Sr2MgHfS5 (space group Cmc21) | r2SCAN | static dielectric constant ε0: 22
CaMn4O6 (space group P21, no. 4) | r2SCAN+U and HSE06 | static dielectric constant ε0: 18
FeB2O4 (space group P-1) | r2SCAN+U and HSE06 | static dielectric constant ε0: 9
IO2 (space group P21/c) | r2SCAN and r2SCAN+rVV10 | static dielectric constant ε0: 17
TlInS2 (space group R-3m, no. 166) | r2SCAN | static dielectric constant ε0: 40 [measured: TlInS2 (C2/c): static permittivity 16 (single crystal, along c, approximate, weakly dependent on temperature and frequency)]
AgB3O5 (space group Pna21, no. 33) | r2SCAN | static dielectric constant ε0: 7
Cs7Ni4F15 (space group P21/c) | r2SCAN+U and HSE06 | static dielectric constant ε0: 7
Ga2Te2Se (space group Cc, no. 9) | r2SCAN and r2SCAN+rVV10 | static dielectric constant ε0: 12
CdZn4S5 (space group P3m1) | r2SCAN | static dielectric constant ε0: 9
SrMg2WN4 (space group Pmn21, no. 31) | r2SCAN | static dielectric constant ε0: 10
stannite CuZn2GaSe4 | r2SCAN | static dielectric constant ε0: 10
DyCuW2O8 (space group P-1, no. 2) | r2SCAN | static dielectric constant ε0: 18
LaCrO3 (space group Pnma, no. 62) | r2SCAN+U and HSE06 | static dielectric constant ε0: 22
Sm4N2S3 (space group C2/m, no. 12) | r2SCAN | static dielectric constant ε0: 15
BaCa3F8 (space group Pm-3m, no. 221) | r2SCAN | static dielectric constant ε0: 8
Cd2Ge2As3P (space group C2, no. 5) | r2SCAN and r2SCAN+rVV10 | static dielectric constant ε0: 16
spinel CoRh2S4 | r2SCAN and HSE06 | static dielectric constant ε0: 14
HfTa(PO4)3 (space group R3c, no. 161) | r2SCAN | static dielectric constant ε0: 9
MgSc2HfO6 (space group R3) | r2SCAN | static dielectric constant ε0: 17
AgMgF3 (space group R-3c, no. 167) | r2SCAN (remark: has imaginary modes) | static dielectric constant ε0: 9
ZnNiCr4S8 (space group F-43m) | r2SCAN and HSE06 | static dielectric constant ε0: 11
SmTiO3Cl (space group C2/m, no. 12) | r2SCAN | static dielectric constant ε0: 36
monazite LaCrO4 | r2SCAN+U and HSE06 | static dielectric constant ε0: 17
MnSe (space group P63mc) | r2SCAN and HSE06 | static dielectric constant ε0: 8 [measured: MnSe (α, Fm-3m): static permittivity 22.6 (infrared reflectivity dispersion analysis)]